Calculated properties

We ran isotropic Eliashberg theory in PBEsol on scandium cobalt aluminum germanide (Sc3CoAl3Ge2) [#189] and found that its superconducting transition temperature from isotropic Eliashberg theory is 0.0 K.
We ran r2SCAN on lead lanthanum oxide (Pb2La2O7) [#227] and found that its high-frequency dielectric constant ε∞ (r2SCAN) is 5.15.
We ran r2SCAN on YPd3B2 [P6/mmm] and found that its density ρ is 8.59 g/cm^3, its formation energy ΔEcp relative to the most competing phases is 276 meV/atom, its cohesive energy is 5.20 eV atom⁻¹ and its total density of states (TDOS) at EF is 0.64 per eV per atom.
When intermetallic MoAu2 [#191] is calculated with r2SCAN, the formation enthalpy is 0.3 eV atom⁻¹.
When Cs2(NO3)F [Cm] is calculated with r2SCAN, the mean atomic volume is 22 Å^3/atom.
We ran r2SCAN on calcium magnesium zinc arsenide (CaMgZn4As4) [#164] and found that its magnetization M is 0.0 Bohr magnetons per atom.
Experimentally, ZnO (wurtzite, P63mc) has a band gap of 3.37 eV. When SOD-ZnO is calculated with HSE06, the calculated bandgap is 2.7 eV.
When Li5ON [#160] is calculated with HSE06+D3, the formation enthalpy is -1.1 eV atom⁻¹.
When NaHgPO4 [Cmcm] is calculated with r2SCAN, the density ρ is 5.95 g/cm^3 and the cohesive energy is 4.22 eV atom⁻¹.
We ran HSE06 with spin-orbit coupling where it matters on Ca3PCl3 [Pm-3m] and found that its effective mass of electrons is 0.53 m_e.
We ran PBEsol, at 300 K with vibrations on intermetallic PaRhPb [#216] and found that its vibrationally corrected PBEsol equilibrium volume at 300 K is 23.92 Å^3/atom.
When sodium lutetium titanium oxide (NaLuTi2O6) [#31] is calculated with r2SCAN, the magnetization M is 0.0 Bohr magnetons per atom.